Calculated properties

Formula & System & Functional & Mean number of solute–H···OH₂ hydrogen bonds to the outer waters & Average hydrogen-bond number ⟨N$_{HB}$⟩ (donor: outer waters, acceptor: solute) \\
\hline
aqueous C6H22N4⁴⁺ & singlet, protonated at amine N ×4; ligand, in any protonation state: triethylenetetramine & B3LYP-D4/C-PCM with 12 explicit outer waters & 8.7 & 0.0 \\
aqueous P2O7⁴⁻ & singlet; ligand, in any protonation state: pyrophosphate & B3LYP-D4/C-PCM with 12 explicit outer waters & 0.0 & 14.7 \\
C$_{3}$H$_{3}$N$_{2}$⁻ dissolved in water & singlet; ligand, in any protonation state: pyrazole & B3LYP-D4/C-PCM with 12 explicit outer waters & 0.0 & 4 \\
C$_{2}$F$_{3}$O$_{2}$⁻ dissolved in water & singlet; ligand, in any protonation state: trifluoroacetate & B3LYP-D4/C-PCM with 12 explicit outer waters & 0.0 & 4 \\
aqueous C4H2O4²⁻ & singlet; ligand, in any protonation state: maleate & B3LYP-D4/C-PCM with 12 explicit outer waters & 0.0 & 8.7 \\
C$_{3}$H$_{6}$NO$_{2}$⁻ dissolved in water & singlet; ligand, in any protonation state: β-alaninate & B3LYP-D4/C-PCM with 12 explicit outer waters & 0.0 & 6 \\
singly charged C$_{7}$H$_{6}$NO$_{4}$ cation in the aqueous phase & singlet, protonated at carboxyl O ×2 and ring N; ligand, in any protonation state: dipicolinate & B3LYP-D4/C-PCM with 12 explicit outer waters & 3 & 2 \\
NO$_{3}$⁻ dissolved in water & singlet; ligand, in any protonation state: nitrate & B3LYP-D4/C-PCM with 12 explicit outer waters & 0.0 & 5.3 \\